Crystal; Symmetry; System; Method; Result; experiment
cubic AlLaO3; Pm-3m; -2% equibiaxial strain in (111); PBEsol; "lattice constant a 3.734 Å; density 6.824 g/cm³; mean distance to the nearest neighbour 2.017 Å; shortest distance from O to its first shell of neighbours 1.867 Å; longest distance from O to its first shell of neighbours 1.867 Å; strain normal to the (111) plane 1.014 %"; "unstrained AlLaO3 (cubic perovskite, Pm-3m): a = 3.791 Å; unstrained AlLaO3 (pseudocubic perovskite, R-3c): density 6.51 g/cm³ (single crystal, 298 K)"
Ag4VO4; I-4; -; PBEsol; "lattice constant a 7.799 Å; lattice constant c 4.242 Å; density 7.033 g/cm³; mean distance to the nearest neighbour 1.954 Å; shortest distance from Ag to its first shell of neighbours 2.235 Å; longest distance from Ag to its first shell of neighbours 2.388 Å"; -